formula  space group  system  functional  remark  result
monoclinic InGaN2  Cm, #8  biaxial ε_∥ = +1.2%, (010) plane  DFT-PBEsol  -  energy relative to the unstrained cell 3.314 meV/atom; mean in-plane stress, positive in tension 3.657 GPa
Mg3Zn5O8  P3m1  +2% uniaxial strain along [1-100]  rigid-ion Morse (force field)  -  energy relative to the unstrained cell 1.381 meV/atom; uniaxial stress, positive in tension 1.905 GPa
trigonal Hf4ZrTa5Si6  P3, #143  biaxial ε_∥ = +1.2%, (0001) plane  PET-OMat-S (machine-learned potential)  -  energy relative to the unstrained cell 5.416 meV/atom; mean in-plane stress, positive in tension 4.049 GPa
Ir11Ni  P-6m2  +1.2% uniaxial strain along [1-100]  SevenNet-l3i5 (machine-learned potential)  -  energy relative to the unstrained cell 1.947 meV/atom; uniaxial stress, positive in tension 3.601 GPa
MoS2  -  freestanding sheet, in-plane strain: +4%, biaxial  DFT-PBEsol  -  energy relative to the unstrained cell 44.40 meV/atom; mean in-plane stress, positive in tension 5.957 N/m
orthorhombic CuGaO2  Cmc2_1, #36  +0.8% uniaxial strain parallel to [001]  rev-vdW-DF2  -  energy relative to the unstrained cell 0.148 meV/atom; uniaxial stress, positive in tension 0.552 GPa
trigonal Cu2InGaO4  P-3m1, #164  biaxial ε_∥ = +1.2%, (0001) plane  DFT-PBEsol  -  energy relative to the unstrained cell 2.042 meV/atom; mean in-plane stress, positive in tension 2.451 GPa
MgZnSiGeO6  R3  +0.5% uniaxial strain along [0001]  rigid-ion Morse (force field)  -  energy relative to the unstrained cell 0.226 meV/atom; uniaxial stress, positive in tension 1.539 GPa
1T-HfS2  P-3m1  -1% uniaxial strain along [11-20]  PBE+D3(BJ)  -  energy relative to the unstrained cell 1.015 meV/atom; uniaxial stress, positive in tension -1.437 GPa
trigonal CdZnSeTe  P3m1, #156  +2.4% strain along the [11-20] axis, no transverse cell relaxation  DFT-PBEsol  -  energy relative to the unstrained cell 2.837 meV/atom; uniaxial stress, positive in tension 1.527 GPa
rhombohedral In3Al4P3As4  R3m, #160  biaxial ε_∥ = +1.6%, (0001) plane  PET-OMAD-S+D3(BJ) (machine-learned potential)  -  energy relative to the unstrained cell 5.260 meV/atom; mean in-plane stress, positive in tension 2.220 GPa
tetragonal Cu2ZnGeSe4  I-4, #82  biaxial ε_∥ = -4.5%, (100) plane  DFT (LDA)  doubtful  energy relative to the unstrained cell 25.08 meV/atom